SiGe in P3m1, No. 156, (0001) plane strained biaxially by +0.8% by DFT-PBE -> volume per atom 22 Å³/atom